Computed values

| compound | space group | system | method | V/N [Å³ per atom] |
|---|---|---|---|---|
| PbLi2GeS4 | I-42m, no. 121 | - | DFT (PBE) | 21 |
| FeRb3O3 | P6_3/m, no. 176 | - | DFT (r2SCAN) | 23 |
| CrMnSe2 | Pnnm, no. 58 | - | DFT (r2SCAN) | 19 |
| Tl2Cd3C4N8 | P-3m1, no. 164 | - | r2SCAN+rVV10 | 15 |
| VMnB | Cmcm | - | DFT (r2SCAN) | 11 |
| ordered ZrGe0.5Si0.5 | P2_1/m, no. 11 | - | DFT (PBE) | 18 |
| GaPtTi | P6_3/mmc, no. 194 | spin-restricted | DFT (r2SCAN) | 15 |
| BiPbNiMn | P3m1, no. 156 | - | r2SCAN+rVV10 | 21 |